Computed values

At the PBE level, the (112̄0) surface of GeSiCSn in R3m (5.6 Å thick layer) (remark: doubtful: it includes the strain energy of another functional's geometry) shows a surface formation energy of 1.1 J/m^2.

At the MACE-MPA-0 (machine-learned potential) level, ZrMoN₂ in P6̄m2 (remark: doubtful: it relaxed to a cell whose proportions differ from the given one's by over 8%) shows a K_0 of 222 GPa.

According to LDA+U, a Pb atom occupying a Sn lattice site (Pb_Sn) in CuSnF₆ in P1̄ (1 out of 4) has a net μ_spin per cell of 4 Bohr magnetons and a largest on-site spin moment of 0.816 Bohr magnetons.

According to PBEsol, a neutral O vacancy (V_O) (site 4 of 4) in Al₂AsPO₈ in I4̄ (24-atom cell, μ_i = μ_i(pure element)) has a formation enthalpy of 3.1 eV.

According to LAK, Ta₂Nb₄CN₂ in C2 has a density of states N(E) averaged over approximately E_F ± 0.4 eV of 0.324 states/eV per atom.

According to r2SCAN, HfSiO4 in P21 has a ΔH_f of -3.2 eV per atom. When HfSiO4 (hafnon (zircon structure), I41/amd) is measured, the formation enthalpy is -2050.6 kJ/mol (298 K, drop solution calorimetry).

At the r2SCAN level, the (0001) surface of Sc2O3 in P-3m1 (5.5 Å film) shows a CBM depth below vacuum of 3.0 eV.

At the MACE-MPA-0 (machine-learned potential) level, InGa₃P₃Sb in P1 shows a cell volume per atom of 24 Å3/atom.